First-principles data

Formula, Space group, Functional, Result
monoclinic K2HgCdF6, "P2_1/c, #14", HSE06, computed min. direct gap 3.90 eV; computed SOC-corrected band gap 3.82 eV; computed smallest direct gap including spin–orbit coupling (SOC) 3.82 eV
orthorhombic NbN2F5, "Imm2, #44", HSE06, computed min. direct gap 7.22 eV; computed SOC-corrected band gap 7.18 eV